DFT results

PBE0-D3(BJ)//ωB97X-D3(BJ) predicts that the Co(CO)4 + SiCl3 dissociation channel of the isolated Co(SiCl3)(CO)4 molecule (remark: not checked against measurements; the double hybrid and the other functionals disagree) has a bond dissociation energy at 0 K of 2.45 eV. PBE0-D3(BJ)//ωB97X-D3(BJ) predicts that the dissociation of CoCl(NH2) into Co(NH2) and Cl in the gas phase (remark: not checked against measurements) has a bond dissociation energy at 0 K of 4.55 eV. r2SCAN-D4//ωB97X-D3(BJ) gives the gas-phase dissociation In(dmp) → In + dmp (dmp: 3-dimethylaminopropyl) (remark: not checked against measurements) a bond dissociation energy at 0 K of 2.31 eV. r2SCAN-D4//ωB97X-D3(BJ) gives the gas-phase dissociation IrCp(CO)(N2) → IrCp(N2) + CO (remark: not checked against measurements) a bond dissociation energy at 0 K of 2.98 eV. B2GP-PLYP-D3(BJ)//ωB97X-D3(BJ) predicts that the Ir(CO)3 + NO dissociation channel of the isolated Ir(CO)3(NO) molecule (remark: not checked against measurements) has a bond dissociation energy at 0 K of 2.51 eV. ωB97M-V//ωB97X-D3(BJ) predicts that the gas-phase dissociation In(CH2tBu)Cl2 → InCl2 + CH2tBu (remark: not checked against measurements) has a bond dissociation energy at 0 K of 2.70 eV. ωB97M-V//ωB97X-D3(BJ) predicts that the gas-phase dissociation GaMe(Me-amd) → Ga(Me-amd) + CH3 (Me-amd: N,N'-dimethylacetamidinato) (remark: not checked against measurements) has a bond dissociation energy at 0 K of 1.25 eV. r2SCAN-D4//ωB97X-D3(BJ) gives the gas-phase dissociation StBu → (CH3)2CS + CH3 (parent molecule: tert-butanethiyl radical) (remark: not checked against measurements) a bond dissociation energy at 0 K of 1.21 eV. ωB97M-V//ωB97X-D3(BJ) gives the gas-phase dissociation ZnMe(OtBu) → ZnMe + OtBu (remark: not checked against measurements) a bond dissociation energy at 0 K of 3.83 eV. CCSD(T)//ωB97X-D3(BJ) predicts that the RuF3 + OH dissociation channel of the isolated RuF3(OH) molecule (remark: not checked against measurements; a ground state's spin is unsure) has a bond dissociation energy at 0 K of 2.79 eV. CCSD(T)//ωB97X-D3(BJ) predicts that the gas-phase dissociation AlH(NEtMe) → Al(NEtMe) + H (remark: not checked against measurements) has a bond dissociation energy at 0 K of 1.75 eV. ωB97M-V//ωB97X-D3(BJ) predicts that the gas-phase dissociation WO2F → WO2 + F (remark: not checked against measurements; spin-contaminated) has a bond dissociation energy at 0 K of 6.25 eV.